Calculations on a Ga atom (bonded to 4 O; 3.14 Å from the defect) at interstitial H (charge -1; as H on metal; nearest metals Ga at 1.7 Å, In at 2.0 Å, In at 2.7 Å, Ga at 3.1 Å and Ga at 3.1 Å) in a-InGaZnO₄ obtained at a quenching rate of 270 K ps⁻¹ with r2SCAN meta-GGA (remark: such values missed their lab check; a learned potential made the glass; usually not the lowest form at this charge) yield a quadrupole coupling C_Q of ⁷¹Ga of 15.7 MHz and a field-gradient asymmetry η of 0.26. With r2SCAN meta-GGA, we obtain for a Ga atom (bonded to 4 O; 3.47 Å from the defect) at interstitial H (charge -1; as H on metal; nearest metals Zn at 1.6 Å, Zn at 1.7 Å, Zn at 3.2 Å, Zn at 3.2 Å and Zn at 3.2 Å) in a-Ga-Zn-O (cation ratio Ga:Zn = 1:5) (remark: such values missed their lab check; a learned potential made the glass; usually not the lowest form at this charge) a quadrupole coupling C_Q of ⁷¹Ga of 26.2 MHz and a field-gradient asymmetry η of 0.39. With LAK on r2SCAN geometries, we obtain for a Ga atom (bonded to 4 O; 3.38 Å from the defect) at interstitial H (charge -1; as H on metal; nearest metals Zn at 1.7 Å, Zn at 1.8 Å, Ga at 2.5 Å, Zn at 3.1 Å and Ga at 3.3 Å) in a-Ga-Zn-O (cation ratio Ga:Zn = 1:1) (remark: such values missed their lab check; a learned potential made the glass; usually not the lowest form at this charge) a quadrupole coupling C_Q of ⁷¹Ga of -16.6 MHz. Calculations on a Ga atom (bonded to 4 O at 1.84 to 1.85 Å) in amorphous mixed oxide of indium, gallium and zinc in the atomic proportions 2:3:1 (defect-free, quenched sample 2) with LAK on r2SCAN geometries (remark: such values missed their lab check; a learned potential made the glass) yield a quadrupole coupling C_Q of ⁷¹Ga of 10.9 MHz. With LAK on r2SCAN geometries, we obtain for a Ga atom (bonded to 4 O; 2.60 Å from the defect) at an O vacancy (charge +2; the missing O was bonded to 2 In and 1 Ga; nearest metals In at 2.1 Å, In at 2.4 Å, Ga at 2.6 Å, Ga at 3.6 Å and In at 3.7 Å) in amorphous In-Ga oxide (In:Ga = 1:1) (remark: such values missed their lab check; a learned potential made the glass; includes a lasting rearrangement of the glass) a quadrupole coupling C_Q of ⁷¹Ga of 21.1 MHz. Calculations on a Ga atom (with a share of the trapped electrons; neighbours O at 1.86, 1.88 and 1.89 Å; nearest metal In at 2.74 Å; 1.31 Å from the defect) at an O vacancy holding one H (charge -1; as H on metal; the missing O was bonded to 3 In and 1 Ga; nearest metals Ga at 1.3 Å, In at 1.7 Å, In at 2.6 Å, In at 2.6 Å and In at 3.7 Å) in a-In-Ga-O (cation ratio In:Ga = 3:1) with r2SCAN meta-GGA (remark: such values missed their lab check; a learned potential made the glass; metals trap two of the electrons, and in HSE06 such forms are almost never as stable as charge +1) yield a quadrupole coupling C_Q of ⁷¹Ga of 35.8 MHz and a field-gradient asymmetry η of 0.32. With HSE06 on r2SCAN geometries, we obtain for a Ga atom (bonded to 5 O at 1.87 to 1.97 Å) in amorphous mixed oxide of indium, gallium and zinc in the atomic proportions 3:1:2 (defect-free, quenched sample 6) (remark: such values missed their lab check; a learned potential made the glass) a quadrupole coupling C_Q of ⁷¹Ga of 5.5 MHz. Calculations on a Ga atom (bonded to 4 O at 1.82 to 1.87 Å) in amorphous mixed oxide of indium, gallium and zinc in the atomic proportions 10:1:1 (defect-free, quenched sample 1) with HSE06 on r2SCAN geometries (remark: such values missed their lab check; a learned potential made the glass) yield a quadrupole coupling C_Q of ⁷¹Ga of -14.8 MHz. With r2SCAN with semicore states, we obtain for a Ga atom (bonded to 5 O at 1.88 to 2.03 Å) in amorphous mixed oxide of indium, gallium and zinc in the atomic proportions 1:4:1 (defect-free, quenched sample 1) (remark: such values missed their lab check; a learned potential made the glass) a quadrupole coupling C_Q of ⁷¹Ga of -14.5 MHz. With HSE06 on r2SCAN geometries, we obtain for a Ga atom (neighbours O at 1.86, 1.87, 1.88 and 1.90 Å; nearest metal Ga at 2.89 Å; 2.11 Å from the defect) at an O vacancy (charge +2; the missing O was bonded to 3 Ga; nearest metals Ga at 1.9 Å, Ga at 2.0 Å, Ga at 2.1 Å, Ga at 2.7 Å and Ga at 2.9 Å) in a-Ga₂O₃ (remark: such values missed their lab check; a learned potential made the glass) a quadrupole coupling C_Q of ⁷¹Ga of -17.4 MHz and a field-gradient asymmetry η of 0.79. Calculations on a Ga atom (bonded to 5 O at 1.85 to 2.07 Å) in amorphous mixed oxide of indium, gallium and zinc in the atomic proportions 2:2:1 (defect-free, quenched sample 3) with HSE06 on r2SCAN geometries (remark: such values missed their lab check; a learned potential made the glass) yield a quadrupole coupling C_Q of ⁷¹Ga of -15.7 MHz. Calculations on a Ga atom (bonded to 4 O; 2.86 Å from the defect) at an O vacancy (charge +2; the missing O was bonded to 1 Ga and 2 Zn; nearest metals Zn at 2.5 Å, Zn at 2.5 Å, Ga at 2.9 Å, Ga at 3.1 Å and Ga at 3.4 Å) in amorphous Ga-Zn oxide (Ga:Zn = 1:2) with r2SCAN meta-GGA (remark: such values missed their lab check; a learned potential made the glass; includes a lasting rearrangement of the glass) yield a quadrupole coupling C_Q of ⁷¹Ga of -33.3 MHz and a field-gradient asymmetry η of 0.50. With HSE06 on r2SCAN geometries, we obtain for a Ga atom (bonded to 4 O; 3.76 Å from the defect) at an O vacancy holding one H (charge +1; as H on metal; the missing O was bonded to 2 In, 1 Ga and 1 Zn; nearest metals In at 1.8 Å, Zn at 2.2 Å, Ga at 2.2 Å, In at 2.5 Å and Zn at 3.4 Å) in amorphous In-Ga-Zn oxide (In:Ga:Zn = 1:3:6) (remark: such values missed their lab check; a learned potential made the glass; includes a lasting rearrangement of the glass) a quadrupole coupling C_Q of ⁷¹Ga of 19.3 MHz. Calculations on a Ga atom (neighbours O at 1.83, 1.85 and 1.85 Å; H at 1.68 Å; nearest metal In at 3.04 Å; 1.68 Å from the defect) at an O vacancy holding one H (charge +1; as H on metal; the missing O was bonded to 1 In, 1 Ga and 2 Zn; nearest metals Ga at 1.8 Å, Zn at 2.0 Å, Zn at 2.4 Å, In at 2.6 Å and Zn at 3.5 Å) in amorphous mixed oxide of indium, gallium and zinc in the atomic proportions 2:1:3 with LAK on r2SCAN geometries (remark: such values missed their lab check; a learned potential made the glass) yield a quadrupole coupling C_Q of ⁷¹Ga of -9.4 MHz and a field-gradient asymmetry η of 0.47. Calculations on a Ga atom (bonded to 4 O; 3.85 Å from the defect) (the lower in coupling of 2 such) at interstitial H (charge +1; as a hydroxyl; nearest metals Ga at 2.5 Å, Ga at 2.5 Å, Zn at 2.6 Å, Zn at 2.9 Å and Ga at 3.1 Å) in a-Ga-Zn-O (cation ratio Ga:Zn = 5:1) with LAK on r2SCAN geometries (remark: such values missed their lab check; a learned potential made the glass) yield a quadrupole coupling C_Q of ⁷¹Ga of -25.4 MHz. With HSE06 on r2SCAN geometries, we obtain for a Ga atom (bonded to 4 O; 3.27 Å from the defect) at interstitial H (charge -1; as H on metal; nearest metals Ga at 1.5 Å, Ga at 2.1 Å, In at 2.8 Å, Ga at 2.8 Å and In at 2.9 Å) in a-In-Ga-O (cation ratio In:Ga = 1:2) (remark: such values missed their lab check; a learned potential made the glass; usually not the lowest form at this charge) a quadrupole coupling C_Q of ⁷¹Ga of 14.1 MHz. Calculations on a Ga atom (bonded to 4 O; 2.80 Å from the defect) at an O vacancy holding two H (charge +2; as one H on metal and a hydroxyl; the missing O was bonded to 3 Ga; nearest metals Ga at 1.6 Å, Ga at 2.0 Å, Ga at 2.3 Å, Zn at 3.1 Å and Ga at 3.2 Å) in a-Ga-Zn-O (cation ratio Ga:Zn = 2:1) with LAK on r2SCAN geometries (remark: such values missed their lab check; a learned potential made the glass) yield a quadrupole coupling C_Q of ⁷¹Ga of -9.6 MHz. With LAK on r2SCAN geometries, we obtain for a Ga atom (bonded to 4 O; 3.85 Å from the defect) at an O vacancy holding one H (charge -1; as H on metal; the missing O was bonded to 2 In and 2 Zn; nearest metals In at 1.7 Å, Zn at 1.9 Å, Zn at 2.0 Å, Zn at 2.6 Å and Zn at 3.3 Å) in amorphous mixed oxide of indium, gallium and zinc in the atomic proportions 1:1:2 (remark: such values missed their lab check; a learned potential made the glass; it may ionize in a larger cell; metals trap two of the electrons, and in HSE06 such forms are almost never as stable as charge +1; includes a lasting rearrangement of the glass) a quadrupole coupling C_Q of ⁷¹Ga of 22.0 MHz. Calculations on a Ga atom (bonded to 4 O; 3.40 Å from the defect) at an O vacancy (charge +2; the missing O was bonded to 2 In and 1 Zn; nearest metals In at 2.5 Å, In at 2.5 Å, Zn at 2.6 Å, Ga at 2.7 Å and Ga at 3.4 Å) in amorphous mixed oxide of indium, gallium and zinc in the atomic proportions 2:1:1 with HSE06 on r2SCAN geometries (remark: such values missed their lab check; a learned potential made the glass) yield a quadrupole coupling C_Q of ⁷¹Ga of 12.1 MHz. With LAK on r2SCAN geometries, we obtain for a Ga atom (bonded to 4 O at 1.80 to 1.87 Å) in amorphous mixed oxide of indium, gallium and zinc in the atomic proportions 1:2:1 (defect-free, quenched sample 1) (remark: such values missed their lab check; a learned potential made the glass) a quadrupole coupling C_Q of ⁷¹Ga of 29.6 MHz. Calculations on a Ga atom (bonded to 5 O; 3.92 Å from the defect) at an O vacancy holding two H (charge +2; as one H on metal and a hydroxyl; the missing O was bonded to 4 In; nearest metals In at 2.1 Å, In at 2.3 Å, In at 2.6 Å, In at 2.6 Å and In at 3.3 Å) in amorphous In-Ga-Zn oxide (In:Ga:Zn = 4:2:3) with LAK on r2SCAN geometries (remark: such values missed their lab check; a learned potential made the glass) yield a quadrupole coupling C_Q of ⁷¹Ga of -13.1 MHz.